r2SCAN+rVV10 gives the reaction Ge2H6(g) + H* → GeH3* + GeH4(g) (exchange with a surface group; the molecule's Ge atom gives one of its own H atoms to the leaving group, and takes the surface's) at a surface Ge atom on H-covered Ge(110) (periodic surface cell, 1.36 nm²) a length of the new Ge-Ge bond in the product of 2.43 Å and a length of the new Ge-H bond in the product of 1.52 Å.